DFT results

When the (110) surface of MoPt2 (Immm) (13.5 Å film) is calculated with HSE (remark: doubtful: it includes the strain energy of another functional's geometry), the surface energy is 2.15 J/m².
We ran optB88-vdW on the (100) surface of NaBaAgSnSe$_4$ (I$\bar{4}$) (slab thickness = 14.8 Å) (remark: doubtful: it includes the strain energy of another functional's geometry) and found that its surface energy is 0.39 J/m².
We ran r²SCAN on the (101) surface of Pt$_2$Ni$_3$ (I4/mmm) (slab thickness = 7.9 Å) and found that its surface energy is 2.17 J/m².
We ran PBEsol+SOC on the (100) surface of UAsS (P4/nmm) (slab thickness = 3.8 Å) and found that its surface energy is 1.12 J/m².
We ran vdW-DF-cx on the (010) surface of Ru$_2$CoNiGe$_4$ (Cm) (slab thickness = 9.3 Å) (remark: doubtful: it includes the strain energy of another functional's geometry) and found that its surface energy is 1.91 J/m².
When the (110) surface of MgAgSn (I4/mmm) (slab thickness = 9.0 Å) is calculated with N12 (remark: doubtful: it includes the strain energy of another functional's geometry), the surface energy is 0.67 J/m².
We ran r²SCAN on the (001) surface of Nb$_8$Fe (Fmmm) (slab thickness = 13.6 Å) and found that its surface energy is 2.38 J/m².
When the (100) surface of GaB4As5 (Imm2) (3.5 Å film) is calculated with r²SCAN, the surface energy is 0.83 J/m².
When the (100) surface of CsGaH$_4$ (Pnma) (slab thickness = 14.8 Å) is calculated with r²SCAN+rVV10+SOC (remark: doubtful: it includes the strain energy of another functional's geometry), the surface energy is 0.22 J/m².
We ran PET-OMAD-S (machine-learned potential) on the (001) surface of NbWB (Cmcm) (slab thickness = 4.7 Å) and found that its surface energy is 3.79 J/m².
When the (110) surface of LaYCu$_2$ (Fm$\bar{3}$m) (slab thickness = 12.4 Å) is calculated with HSE (remark: doubtful: it includes the strain energy of another functional's geometry), the surface energy is 0.95 J/m².
We ran MACE-MPA-0 (machine-learned potential) on the (010) surface of Sc$_2$CuGe$_2$ (C2/m) (slab thickness = 6.0 Å) and found that its surface energy is 1.39 J/m².